According to GGA-PBE, Ru2GeSi (space group Fm-3m) has a density of states within about 0.2 eV of the Fermi level of 0.186 states/eV per atom, a mean Fermi velocity of 8.404 10⁵ m/s, a shear modulus (Hill average) of 88.57 GPa, a Young's modulus (Hill average) of 235.7 GPa, an elastic constant C11 of 442.9 GPa and an elastic constant C12 of 126.8 GPa.